Calculated properties

| crystal | space group | functional | formation enthalpy [eV/atom] |
|---|---|---|---|
| Ba5Zn4Ga | P4/mmm | PET-MAD-S 1.6 (machine-learned potential) | -0.24 |